Calculated properties

CuAgCdSnS2Te2 (C2) was studied in DFT-r2SCAN, where its average distance from the Sn site to its 2 nearest neighbors equals 2.485 angstrom.